Calculated properties

Within PBE, CoPt$_2$ZrSi$_4$ [Pm, no. 6] is found to have a mean distance from the Zr site to its 10 nearest neighbours of 2.873 Å.

Within r2SCAN, TiZrVSi6 [P2] is found to have a mean distance from the Zr site to its 10 nearest neighbours of 2.721 Å.